Computed values

ordered Cd$_{0.75}$Mg$_{0.25}$Se$_{0.75}$Te$_{0.25}$ (P3m1, No. 156) by M05 -> theoretical E$_g$^dir 2.635 eV
AlGe (P-1) by HSE (remark: doubtful) -> theoretical E$_g$^dir 0.978 eV
PbSiS2Se2 (C2, no. 5), fixed GeSiS2Se2 cell by HSE -> theoretical E$_g$^dir 1.142 eV
ZnLiAs (P6$_3$mc, No. 186) by GGA-PBEsol -> theoretical E$_g$^dir 0.602 eV; vs experiment: ZnLiAs (F-43m): band gap = 1.5 eV (direct)
Al$_2$MgTe$_4$ (P-42m, No. 111), lattice parameters set to MgGa$_2$Te$_4$ values by rMGGAC -> theoretical E$_g$^dir 2.572 eV
PtHfSSe$_3$ (P3m1, No. 156), biaxially strained by +3% in the (0001) plane by LDA -> theoretical E$_g$^dir 0.826 eV
Cd$_4$PbSe$_5$ (Imm2, No. 44) by revM06 -> theoretical E$_g$^dir 3.482 eV
AlYCl$_6$ (C2, No. 5) by DD-r2SCANH+SOC -> theoretical E$_g$^dir 7.981 eV